Relaxed structures from a DFT study of these cases:
- an N vacancy with added 2 H near the interface of Al2O3 on GaN(0001)
- an N vacancy near the interface of Al2O3 on GaN(0001)

They can include metastable forms and reference structures, such as a clean host or a free molecule. Learned potentials proposed many of the starting structures, and made any amorphous part.

A periodic cell (Al52Ga75H6N74O79, charge -1), relaxed in r2SCAN:
286
Lattice="11.4785 0 0 -0.4415 11.47 0 -0.3313 -0.3754 23.6772" pbc="T T T"
N 7.864 5.491 0.033
N 0.792 10.087 0.029
N 8.742 2.453 0.108
N 2.528 4 0.076
N 10.955 4.781 0.114
N 6.967 8.55 0.143
N 6.544 0.172 0.226
N 0.338 1.684 0.182
N 4.754 6.26 0.159
N 1.687 7.059 0.24
N 3.911 9.365 0.182
N 10.045 7.829 0.287
N 9.154 10.885 0.281
Ga 5.162 1.48 0.675
Ga 2.159 2.189 0.7
Ga 7.359 3.734 0.677
Ga 4.316 4.463 0.743
Ga 2.546 10.626 0.734
Ga 10.477 3.005 0.766
Ga 1.225 5.239 0.792
Ga 9.579 5.999 0.797
Ga 6.562 6.747 0.766
Ga 3.487 7.571 0.806
Ga 0.344 8.355 0.824
Ga 5.677 9.827 0.82
Ga 10.965 11.335 0.794
Ga 8.303 0.729 0.854
Ga 8.686 9.08 0.885
N 5.191 1.441 2.662
N 2.115 2.197 2.664
N 10.505 2.968 2.713
N 7.4 3.728 2.674
N 4.315 4.483 2.695
N 1.23 5.258 2.729
N 9.614 6.012 2.741
N 6.544 6.787 2.719
N 3.447 7.563 2.738
N 2.544 10.627 2.69
N 10.955 11.375 2.732
N 8.294 0.691 2.778
N 0.356 8.332 2.754
N 8.726 9.091 2.802
N 5.663 9.856 2.75
Ga 3.437 0.936 3.345
Ga 5.645 3.214 3.339
Ga 2.557 3.972 3.347
Ga 4.777 6.265 3.335
Ga 3.879 9.367 3.348
Ga 6.514 0.184 3.373
Ga 0.357 1.696 3.36
Ga 8.731 2.483 3.376
Ga 10.941 4.747 3.379
Ga 7.846 5.499 3.369
Ga 1.678 7.043 3.372
Ga 10.059 7.799 3.382
Ga 6.962 8.566 3.412
Ga 0.802 10.116 3.39
Ga 9.184 10.88 3.405
N 6.525 0.183 5.318
N 3.43 0.937 5.3
N 0.351 1.691 5.313
N 8.742 2.467 5.328
N 5.648 3.225 5.296
N 2.554 3.974 5.295
N 10.936 4.743 5.323
N 7.856 5.516 5.318
N 4.784 6.273 5.27
N 1.674 7.041 5.307
N 10.061 7.8 5.321
N 3.883 9.377 5.282
N 0.795 10.113 5.324
N 9.191 10.873 5.349
N 6.974 8.583 5.351
Ga 4.318 4.505 5.931
Ga 1.228 5.248 5.944
Ga 3.47 7.574 5.871
Ga 0.345 8.325 5.949
Ga -0.078 -0.088 5.999
Ga 8.296 0.676 5.972
Ga 5.192 1.449 5.957
Ga 2.109 2.201 5.977
Ga 10.511 2.959 5.984
Ga 7.411 3.738 5.965
Ga 9.618 6.024 5.981
Ga 6.531 6.791 5.967
Ga 8.757 9.08 5.994
Ga 5.641 9.868 5.969
Ga 2.556 10.624 5.975
N 3.5 7.596 7.764
N -0.064 -0.103 7.948
N 8.3 0.662 7.918
N 5.179 1.461 7.901
N 2.096 2.204 7.935
N 10.515 2.942 7.938
N 7.413 3.744 7.912
N 4.306 4.529 7.875
N 1.212 5.242 7.883
N 9.613 6.024 7.931
N 6.538 6.813 7.911
N 0.342 8.325 7.874
N 8.787 9.073 7.942
N 5.649 9.885 7.91
N 2.549 10.626 7.918
Ga 1.719 7.067 8.417
Ga 5.624 3.253 8.516
Ga 2.555 3.996 8.542
Ga 4.742 6.335 8.514
Ga 6.994 8.615 8.535
Ga 6.514 0.205 8.565
Ga 3.423 0.933 8.584
Ga 0.349 1.662 8.634
Ga 8.731 2.448 8.551
Ga 10.906 4.741 8.586
Ga 7.842 5.539 8.579
Ga 10.119 7.781 8.632
Ga 3.875 9.345 8.554
Ga 0.807 10.062 8.619
Ga 9.205 10.869 8.588
H 2.198 7.726 9.805
H 1.001 6.464 10.109
N 5.595 3.304 10.441
N 4.653 6.411 10.447
N 6.486 0.275 10.51
N 3.392 0.974 10.537
N 8.688 2.431 10.485
N 2.544 4.016 10.512
N 7.772 5.565 10.538
N 7.023 8.67 10.466
N 3.908 9.451 10.492
N 9.225 10.874 10.533
N 0.332 1.623 10.633
N 10.758 4.648 10.557
N 10.198 7.743 10.595
N 0.831 10.023 10.571
Ga 1.085 5.181 11.013
Ga 7.37 3.74 11.056
Ga 4.325 4.621 11.074
Ga 6.438 6.901 11.09
Ga 8.845 9.076 11.104
Ga 5.666 9.94 11.071
Ga 8.274 0.651 11.185
Ga 5.14 1.555 11.168
Ga 2.1 2.237 11.206
Ga 10.421 2.869 11.155
Ga 3.281 7.734 11.222
Ga 2.557 10.652 11.194
Ga 9.527 6.026 11.277
Ga -0.491 11.238 11.288
Ga 0.629 8.17 11.435
H 8.327 0.604 12.719
O 1.024 5.009 12.848
O 4.791 1.95 12.948
O 7.3 3.382 12.885
O 4.752 4.794 12.927
O 6.616 7.385 12.861
O 3.984 7.557 12.947
O 5.405 10.019 12.9
O 9.078 8.983 12.951
O 1.818 2.458 13.058
O 10.361 2.965 13.102
O -0.227 10.71 13.101
O 2.584 10.87 13.104
O 9.037 6.118 13.154
O 0.155 7.864 13.372
Al 5.587 3.325 13.745
Al 8.173 7.672 13.681
Al 0.468 3.566 13.804
Al 5.354 8.4 13.826
Al 8.698 2.897 13.898
Al 4.046 6.101 13.93
Al 4.2 10.879 13.921
Al 0.818 6.357 13.969
Al 10.574 9.233 14.084
Al 1.142 11.186 14.313
Al 2.822 2.431 14.54
O 8.62 1.326 14.769
O 2.43 6.184 14.754
O -0.317 5.215 14.856
Al 9.322 5.721 14.93
O 6.969 8.609 14.889
O 5.491 0.485 15.023
O 4.11 3.599 15.012
O 4.282 9.428 14.985
O 0.379 0.836 15.135
O 5.085 6.83 15.126
O 9.572 7.602 15.147
O 6.629 2.979 15.239
O 8.959 4 15.208
O 9.443 10.246 15.248
O 2.988 0.793 15.264
O 0.731 9.719 15.288
Al 10.123 0.509 15.365
O 1.338 3.173 15.382
Al 6.99 1.173 15.598
O 7.524 5.923 15.714
Al 7.959 9.632 15.969
Al 6.5 7.308 16.159
Al 7.449 4.205 16.316
Al 4.459 0.848 16.505
Al 2.428 6.486 16.502
Al 0.612 1.963 16.631
Al -0.162 5.039 16.643
O 7.226 11.084 16.563
Al 4.342 3.966 16.735
Al 4.068 9.157 16.664
O 2.579 8.216 16.85
O 10.315 1.409 16.861
O 0.765 6.447 16.925
Al 0.985 9.133 16.907
O 9.737 5.812 17.006
Al 9.603 7.597 17.033
O 7.961 8.282 17.134
O 6.124 1.437 17.219
O 3.803 2.379 17.306
O 5.915 4.507 17.398
O 3.237 5.221 17.431
O 5.323 8.066 17.374
O 10.78 8.869 17.449
O -0.046 3.529 17.529
O 3.954 10.753 17.465
O 8.495 3.803 17.798
Al 9.562 2.447 18.036
Al 7.13 0.366 18.082
O 1.484 1.38 18.117
O 1.561 9.859 18.499
Al 9.059 5.345 18.713
O 8.481 1.178 18.767
Al 3.314 2.329 18.997
O 9.694 7.223 19.039
Al 5.063 7.675 19.079
Al 10.259 9.279 19.127
Al 1.517 -0.019 19.215
Al 5.89 4.634 19.218
O 5.893 10.787 19.253
O -0.639 11.001 19.319
Al 0.303 3.448 19.395
O 2.128 3.673 19.353
Al 2.919 5.32 19.371
O 4.643 6.008 19.443
O 3.739 8.809 19.442
O 8.673 10.114 19.357
Al 4.076 10.651 19.357
O 10.554 2.178 19.522
O 10.702 4.945 19.483
O 1.67 6.64 19.477
O 3.386 0.607 19.607
Al 9.85 0.483 19.679
O 4.811 3.265 19.691
O 7.533 5.206 19.718
Al 1.938 8.443 19.662
Al -0.195 6.659 19.827
O 6.496 8.084 19.944
Al 7.103 9.679 19.86
O 0.115 8.499 20.094
O 1.572 -0.276 21.144
O 6.731 2.075 21.345
O 0.535 3.603 21.318
O 3.038 5.13 21.305
O 3.974 10.624 21.325
O 9.315 0.619 21.414
O 5.806 4.766 21.533
O 2.037 8.653 21.48
O 3.4 2.283 21.55
Al 5.242 2.932 21.567
O 8.959 3.849 21.58
O 10.791 6.315 21.57
O 7.23 9.756 21.632
Al 3.161 0.456 21.677
Al 7.603 5.126 21.657
O 8.021 6.915 21.728
O 4.827 7.64 21.743
O 10.016 9.258 21.737
Al 0.469 9.591 21.763
Al 8.347 2.124 21.897
Al 2.232 3.638 21.869
Al 10.607 4.512 21.906
Al 6.631 8.064 21.887
Al 4.476 5.892 21.974
Al 3.666 9.004 22.007
Al 9.628 7.521 22.14
Al 8.754 10.47 22.142
H -0.014 1.289 22.838
H 6.249 -0.227 22.882
H 1.35 6.71 22.897
N 3.095 0.51 23.646
N 5.264 2.859 23.644

A periodic cell (Al52Ga75H6N74O79, net moment 1 μB), relaxed in r2SCAN:
286
Lattice="11.4785 0 0 -0.4415 11.47 0 -0.3313 -0.3754 23.6772" pbc="T T T"
N 7.865 5.494 0.034
N 0.794 10.087 0.031
N 8.744 2.456 0.107
N 2.527 4.003 0.076
N 10.956 4.783 0.121
N 6.968 8.552 0.144
N 6.545 0.174 0.225
N 0.339 1.685 0.184
N 4.753 6.262 0.162
N 1.688 7.061 0.244
N 3.91 9.366 0.185
N 10.048 7.83 0.286
N 9.157 10.886 0.281
Ga 5.164 1.482 0.67
Ga 2.161 2.192 0.697
Ga 7.359 3.736 0.673
Ga 4.316 4.465 0.742
Ga 2.547 10.628 0.735
Ga 8.305 0.732 0.849
Ga 10.479 3.006 0.765
Ga 1.227 5.242 0.795
Ga 9.579 6.002 0.798
Ga 6.562 6.749 0.764
Ga 3.487 7.572 0.809
Ga 0.345 8.356 0.825
Ga 5.678 9.829 0.816
Ga 10.968 11.336 0.793
Ga 8.689 9.081 0.882
N 5.194 1.444 2.659
N 2.119 2.201 2.665
N 10.51 2.971 2.716
N 7.404 3.731 2.672
N 4.317 4.487 2.7
N 1.235 5.263 2.735
N 9.62 6.017 2.746
N 6.546 6.789 2.721
N 3.449 7.565 2.745
N 2.546 10.628 2.696
N 10.961 11.376 2.735
N 8.299 0.694 2.775
N 0.362 8.332 2.759
N 8.734 9.092 2.803
N 5.666 9.859 2.751
Ga 3.44 0.94 3.337
Ga 5.649 3.217 3.33
Ga 2.56 3.975 3.347
Ga 4.779 6.269 3.335
Ga 3.883 9.369 3.346
Ga 6.518 0.189 3.362
Ga 0.362 1.698 3.356
Ga 8.735 2.486 3.368
Ga 10.947 4.749 3.377
Ga 7.851 5.5 3.359
Ga 1.683 7.045 3.377
Ga 10.068 7.803 3.384
Ga 6.968 8.57 3.4
Ga 0.805 10.115 3.392
Ga 9.189 10.884 3.397
N 6.532 0.19 5.31
N 3.435 0.942 5.297
N 0.359 1.692 5.315
N 8.749 2.471 5.324
N 5.654 3.229 5.292
N 2.557 3.979 5.303
N 10.946 4.747 5.329
N 7.865 5.518 5.312
N 4.788 6.281 5.28
N 1.684 7.041 5.323
N 10.078 7.806 5.334
N 6.985 8.589 5.343
N 3.889 9.379 5.289
N 0.798 10.107 5.336
N 9.198 10.879 5.346
Ga 5.198 1.452 5.946
Ga 4.325 4.506 5.921
Ga 1.234 5.25 5.948
Ga 6.546 6.797 5.948
Ga 3.475 7.579 5.879
Ga 5.656 9.877 5.947
Ga -0.073 -0.086 5.992
Ga 8.302 0.682 5.96
Ga 2.115 2.204 5.972
Ga 10.518 2.96 5.975
Ga 7.417 3.74 5.952
Ga 9.625 6.027 5.969
Ga 0.361 8.321 5.968
Ga 8.765 9.089 5.98
Ga 2.559 10.633 5.961
N 3.504 7.605 7.793
N -0.055 -0.103 7.95
N 8.31 0.669 7.912
N 5.185 1.461 7.894
N 2.105 2.208 7.936
N 10.525 2.945 7.935
N 7.421 3.746 7.903
N 4.314 4.529 7.871
N 1.219 5.242 7.915
N 9.623 6.029 7.924
N 6.56 6.82 7.894
N 0.381 8.302 7.927
N 8.8 9.082 7.933
N 5.668 9.896 7.892
N 2.549 10.635 7.911
Ga 1.76 7.038 8.426
Ga 8.74 2.453 8.539
Ga 5.635 3.249 8.504
Ga 2.57 3.99 8.544
Ga 4.779 6.325 8.48
Ga 7.003 8.623 8.514
Ga 3.896 9.378 8.506
Ga 6.526 0.215 8.552
Ga 3.431 0.938 8.578
Ga 0.358 1.666 8.626
Ga 10.907 4.742 8.572
Ga 7.854 5.536 8.56
Ga 10.112 7.785 8.613
Ga 0.815 10.069 8.61
Ga 9.21 10.878 8.579
H 2.25 7.284 9.97
N 5.607 3.289 10.431
N 4.758 6.373 10.413
N 7.011 8.679 10.45
N 3.917 9.47 10.446
N 6.497 0.285 10.502
N 3.395 0.953 10.533
N 8.709 2.446 10.475
N 2.565 4.017 10.517
N 10.789 4.686 10.546
N 7.802 5.55 10.523
N 9.226 10.888 10.528
N 0.342 1.633 10.628
N 10.122 7.759 10.58
N 0.823 10.008 10.576
Ga 7.377 3.732 11.049
Ga 1.096 5.137 11.046
Ga 4.354 4.604 11.069
Ga 6.505 6.89 11.073
Ga 3.516 7.722 11.094
Ga 8.795 9.11 11.106
Ga 5.678 9.961 11.063
Ga 8.282 0.673 11.18
Ga 5.142 1.547 11.166
Ga 2.116 2.221 11.211
Ga 10.435 2.886 11.151
Ga 2.554 10.633 11.202
Ga 9.523 6.023 11.285
H 1.097 6.75 11.251
Ga -0.502 11.266 11.295
Ga 0.351 8.288 11.446
H 8.327 0.611 12.714
O 6.591 7.391 12.841
O 4.776 1.949 12.943
O 7.295 3.376 12.874
O 4.749 4.791 12.916
O 1.051 4.943 12.891
O 3.902 7.527 12.892
O 9.071 8.972 12.941
O 5.353 10.002 12.88
O 1.817 2.402 13.056
O 10.359 2.959 13.093
O 9.029 6.128 13.149
O -0.237 10.672 13.086
O 2.563 10.847 13.093
O 0.16 7.846 13.327
Al 5.583 3.32 13.744
Al 8.146 7.675 13.68
Al 0.474 3.51 13.816
Al 5.312 8.387 13.816
Al 8.69 2.895 13.896
Al 4.013 6.082 13.917
Al 4.171 10.883 13.932
Al 0.802 6.323 13.972
Al 10.551 9.207 14.127
Al 1.124 11.161 14.307
Al 2.835 2.4 14.532
O 8.616 1.324 14.762
O 2.413 6.191 14.759
O -0.332 5.215 14.868
Al 9.314 5.727 14.934
O 6.953 8.617 14.87
O 5.498 0.476 15.016
O 4.105 3.598 14.999
O 4.251 9.418 14.973
O 0.371 0.814 15.131
O 5.071 6.855 15.067
O 9.589 7.622 15.135
O 3.003 0.752 15.242
O 6.627 2.976 15.227
O 8.948 4.006 15.196
O 9.421 10.247 15.242
O 0.697 9.682 15.272
Al 10.111 0.506 15.372
O 1.352 3.137 15.376
Al 6.989 1.172 15.599
O 7.506 5.931 15.673
Al 7.938 9.636 15.966
Al 6.483 7.311 16.138
Al 7.44 4.21 16.303
Al 4.465 0.839 16.507
Al 2.403 6.489 16.51
Al 0.608 1.96 16.635
O 7.221 11.091 16.566
Al 4.327 3.963 16.728
Al -0.187 5.056 16.659
Al 4.053 9.154 16.66
O 2.564 8.218 16.842
O 10.31 1.419 16.855
O 0.735 6.474 16.923
Al 0.966 9.122 16.908
O 9.704 5.823 16.988
Al 9.591 7.608 17.045
O 7.941 8.273 17.113
O 6.12 1.44 17.215
O 3.793 2.372 17.291
O 5.905 4.516 17.379
O 3.221 5.219 17.419
O 5.305 8.049 17.354
O 10.757 8.891 17.448
O -0.04 3.535 17.516
O 3.956 10.748 17.461
O 8.486 3.809 17.785
Al 9.551 2.453 18.034
Al 7.125 0.373 18.086
O 1.483 1.376 18.111
O 1.55 9.857 18.491
Al 9.046 5.351 18.709
O 8.477 1.186 18.766
Al 3.308 2.326 18.988
O 9.684 7.226 19.025
Al 5.06 7.674 19.069
Al 10.255 9.293 19.134
Al 1.516 -0.02 19.215
Al 5.883 4.635 19.206
O 2.125 3.672 19.347
O 5.888 10.792 19.254
O -0.643 11.01 19.326
Al 0.3 3.458 19.39
Al 2.916 5.319 19.373
O 4.638 6.007 19.429
O 3.735 8.808 19.431
O 8.666 10.121 19.352
Al 4.074 10.65 19.359
O 10.55 2.189 19.514
O 10.7 4.956 19.451
O 1.667 6.64 19.468
O 3.384 0.606 19.601
Al 9.847 0.493 19.68
O 4.807 3.266 19.678
O 7.524 5.206 19.712
Al 1.935 8.443 19.66
Al -0.201 6.662 19.82
O 6.49 8.09 19.936
Al 7.098 9.685 19.862
O 0.11 8.498 20.087
O 1.573 -0.278 21.143
O 6.729 2.081 21.342
O 0.531 3.616 21.312
O 3.037 5.132 21.302
O 3.97 10.622 21.323
O 9.313 0.624 21.414
O 3.399 2.285 21.548
O 5.801 4.767 21.532
O 2.035 8.65 21.478
Al 5.239 2.936 21.562
O 8.959 3.854 21.578
O 10.782 6.312 21.56
O 7.23 9.757 21.633
Al 3.16 0.457 21.677
Al 7.598 5.127 21.654
O 8.017 6.917 21.724
O 4.825 7.64 21.742
O 10.015 9.259 21.734
Al 0.469 9.591 21.764
Al 8.345 2.129 21.896
Al 2.229 3.64 21.867
Al 10.604 4.514 21.917
Al 6.628 8.065 21.885
Al 4.473 5.894 21.977
Al 3.662 9.003 22.008
Al 9.625 7.521 22.138
Al 8.755 10.473 22.141
H -0.013 1.289 22.84
H 6.251 -0.226 22.88
H 1.353 6.712 22.901
N 3.096 0.511 23.647
N 5.264 2.862 23.644

A periodic cell (Al52Ga75H6N74O79, charge +3), relaxed in r2SCAN:
286
Lattice="11.4785 0 0 -0.4415 11.47 0 -0.3313 -0.3754 23.6772" pbc="T T T"
N 7.86 5.494 0.039
N 0.798 10.082 0.046
N 8.738 2.455 0.112
N 2.525 4.003 0.066
N 10.953 4.781 0.142
N 6.539 0.168 0.23
N 0.336 1.684 0.189
N 4.75 6.263 0.179
N 6.963 8.553 0.152
N 3.903 9.355 0.196
N 1.684 7.056 0.264
N 10.046 7.83 0.301
N 9.159 10.891 0.289
Ga 5.161 1.479 0.66
Ga 2.159 2.192 0.685
Ga 7.353 3.734 0.669
Ga 4.313 4.459 0.735
Ga 2.547 10.625 0.739
Ga 8.298 0.729 0.846
Ga 10.473 2.999 0.766
Ga 1.23 5.235 0.799
Ga 9.571 6.001 0.8
Ga 6.559 6.749 0.768
Ga 3.48 7.566 0.822
Ga 0.343 8.352 0.835
Ga 5.67 9.825 0.819
Ga 10.969 11.335 0.795
Ga 8.683 9.087 0.88
N 5.187 1.433 2.66
N 2.112 2.192 2.666
N 10.5 2.96 2.722
N 7.397 3.721 2.676
N 4.31 4.478 2.708
N 6.535 6.781 2.734
N 2.543 10.616 2.71
N 10.953 11.368 2.742
N 8.287 0.684 2.779
N 1.229 5.254 2.756
N 9.608 6.007 2.755
N 3.437 7.553 2.773
N 0.354 8.32 2.784
N 8.721 9.086 2.809
N 5.652 9.848 2.762
Ga 3.435 0.931 3.325
Ga 0.355 1.69 3.344
Ga 5.643 3.203 3.317
Ga 2.556 3.959 3.335
Ga 4.772 6.256 3.334
Ga 6.509 0.178 3.355
Ga 8.723 2.474 3.359
Ga 10.933 4.736 3.361
Ga 7.838 5.487 3.351
Ga 1.673 7.034 3.384
Ga 10.047 7.794 3.369
Ga 6.956 8.561 3.396
Ga 3.875 9.357 3.35
Ga 0.797 10.112 3.381
Ga 9.177 10.878 3.387
N 6.519 0.169 5.316
N 3.427 0.921 5.299
N 0.348 1.68 5.316
N 8.735 2.452 5.328
N 5.645 3.208 5.292
N 2.551 3.956 5.311
N 10.928 4.727 5.332
N 7.848 5.498 5.317
N 4.774 6.267 5.306
N 10.046 7.791 5.336
N 3.876 9.354 5.318
N 0.785 10.103 5.34
N 9.182 10.865 5.349
N 1.665 7.026 5.388
N 6.964 8.573 5.353
Ga 5.19 1.432 5.931
Ga 7.405 3.718 5.941
Ga 4.324 4.478 5.905
Ga 1.213 5.196 5.906
Ga 9.604 6.005 5.947
Ga 6.541 6.78 5.939
Ga 3.478 7.563 5.876
Ga 0.31 8.335 5.914
Ga 5.645 9.864 5.947
Ga 2.549 10.62 5.948
Ga 11.383 -0.093 5.971
Ga 8.286 0.666 5.95
Ga 2.106 2.175 5.955
Ga 10.499 2.938 5.958
Ga 8.736 9.081 5.964
N -0.076 -0.121 7.943
N 8.291 0.644 7.918
N 5.176 1.431 7.891
N 2.096 2.179 7.936
N 10.514 2.928 7.934
N 7.412 3.718 7.907
N 4.317 4.496 7.868
N 1.205 5.211 7.947
N 9.604 6.001 7.918
N 6.544 6.799 7.904
N 3.454 7.561 7.888
N 0.327 8.303 7.935
N 8.765 9.067 7.936
N 5.636 9.868 7.914
N 2.535 10.607 7.915
Ga 1.677 7.019 8.105
Ga 8.733 2.425 8.527
Ga 5.635 3.207 8.493
Ga 2.587 3.951 8.51
Ga 7.838 5.502 8.544
Ga 4.783 6.271 8.464
Ga 6.976 8.602 8.514
Ga 3.872 9.362 8.507
Ga 6.512 0.194 8.553
Ga 3.431 0.913 8.558
Ga 0.342 1.646 8.6
Ga 10.879 4.716 8.554
Ga 10.045 7.76 8.568
Ga 0.797 10.079 8.571
Ga 9.19 10.86 8.568
N 5.615 3.232 10.432
N 4.79 6.296 10.408
N 6.481 0.261 10.52
N 3.4 0.9 10.526
N 8.736 2.427 10.473
N 2.601 3.984 10.487
N 10.853 4.711 10.546
N 7.819 5.502 10.526
N 6.984 8.651 10.466
N 3.856 9.382 10.464
N 9.218 10.859 10.526
N 0.336 1.597 10.605
N 10.074 7.711 10.565
N 0.824 9.974 10.562
H 1.462 6.873 10.749
Ga 7.384 3.681 11.04
Ga 1.165 5.079 11.014
Ga 10.458 2.872 11.147
Ga 4.383 4.531 11.079
Ga 6.568 6.842 11.096
Ga 8.757 9.106 11.115
Ga 5.671 9.957 11.098
Ga 8.283 0.659 11.191
Ga 5.122 1.517 11.191
Ga 2.112 2.172 11.155
Ga 3.819 7.68 11.171
Ga 0.269 8.286 11.207
Ga 2.544 10.607 11.215
Ga 9.523 5.97 11.301
Ga -0.529 11.253 11.301
H 8.335 0.571 12.724
O 1.111 4.936 12.835
O 7.304 3.314 12.856
O 4.841 4.794 12.891
O 6.581 7.386 12.856
O 3.861 7.503 12.949
O 9.078 8.948 12.944
O 5.274 10.009 12.89
O 4.664 1.994 12.973
O 1.835 2.353 12.978
O 10.398 2.954 13.081
O 0.623 7.761 13.119
O -0.278 10.639 13.094
O 2.51 10.729 13.083
O 9.097 6.148 13.15
H 1.093 8.475 13.62
Al 8.137 7.652 13.718
Al 5.624 3.315 13.759
Al 0.543 3.444 13.782
Al 8.713 2.906 13.901
Al 4.118 6.026 13.949
Al 5.314 8.43 13.879
Al 0.952 6.196 14.027
Al 4.098 10.933 14.011
Al 10.373 9.344 14.221
Al 1.115 11.106 14.321
Al 2.98 2.334 14.381
O 8.649 1.346 14.773
O 2.528 6.104 14.78
O -0.241 5.194 14.874
O 6.962 8.657 14.867
O 5.556 0.519 15.009
O 4.156 3.619 14.971
Al 9.394 5.747 14.951
O 4.27 9.456 15.017
O 3.112 0.65 15.117
O 5.108 6.881 15.086
O 9.661 7.698 15.086
O 0.657 9.487 15.143
O 0.429 0.717 15.223
O 6.677 3.004 15.219
O 8.969 4.049 15.159
O 1.468 3.046 15.273
O 9.358 10.344 15.301
Al 10.143 0.592 15.435
Al 7.031 1.208 15.625
O 7.562 6 15.624
Al 7.887 9.687 16.008
Al 6.509 7.336 16.17
Al 7.461 4.267 16.273
Al 4.533 0.862 16.528
Al 2.518 6.528 16.507
Al 0.708 2.05 16.645
O 7.201 11.135 16.611
Al 4.334 3.965 16.721
Al -0.086 5.193 16.694
O 0.775 6.734 16.714
Al 4.108 9.209 16.719
O 10.367 1.647 16.803
O 2.662 8.239 16.8
O 9.769 5.873 16.917
Al 0.943 8.885 16.854
Al 9.579 7.643 17.071
O 7.937 8.29 17.096
O 6.153 1.511 17.229
O 3.796 2.368 17.253
O 5.917 4.564 17.34
O 3.2 5.204 17.414
O 5.344 8.075 17.376
O 10.718 8.941 17.414
O 0.243 3.688 17.484
O 4.015 10.799 17.493
O 8.514 3.882 17.749
Al 9.499 2.49 18.049
Al 7.109 0.42 18.132
O 1.548 1.401 18.11
O 1.522 9.799 18.415
Al 9.052 5.391 18.714
O 8.502 1.205 18.758
Al 3.299 2.315 18.967
O 9.668 7.217 18.98
Al 5.074 7.692 19.096
Al 10.296 9.377 19.105
Al 1.563 -0.045 19.162
Al 5.885 4.649 19.192
O 5.916 10.824 19.299
O -0.615 11.078 19.273
Al 0.339 3.515 19.371
O 2.167 3.676 19.402
O 10.723 4.997 19.381
Al 2.926 5.332 19.396
O 4.641 6.02 19.403
O 1.647 6.65 19.394
O 3.74 8.831 19.414
O 8.697 10.152 19.357
Al 4.111 10.664 19.412
O 10.572 2.257 19.453
O 3.397 0.594 19.599
O 4.819 3.266 19.643
Al 1.932 8.455 19.643
Al 9.887 0.546 19.69
O 7.527 5.215 19.702
Al -0.22 6.687 19.832
O 6.51 8.116 19.944
Al 7.134 9.707 19.883
O 0.093 8.511 20.065
O 1.587 -0.306 21.118
O 6.739 2.085 21.326
O 0.524 3.653 21.298
O 3.033 5.17 21.307
O 3.972 10.616 21.342
O 9.348 0.652 21.413
O 3.411 2.287 21.544
Al 5.243 2.935 21.544
O 5.796 4.772 21.525
O 2.03 8.626 21.465
O 8.963 3.865 21.576
O 10.763 6.314 21.552
O 7.258 9.768 21.649
Al 3.155 0.457 21.678
Al 7.596 5.135 21.653
O 8.018 6.923 21.729
O 4.83 7.644 21.733
Al 2.233 3.65 21.84
O 10.036 9.27 21.751
Al 0.477 9.588 21.777
Al 8.346 2.141 21.904
Al 10.602 4.518 21.946
Al 6.635 8.079 21.892
Al 4.478 5.9 21.995
Al 3.653 8.993 22.019
Al 8.78 10.493 22.147
Al 9.622 7.533 22.152
H -0.023 1.286 22.845
H 6.248 -0.239 22.886
H 1.356 6.708 22.92
N 3.09 0.507 23.649
N 5.264 2.859 23.644
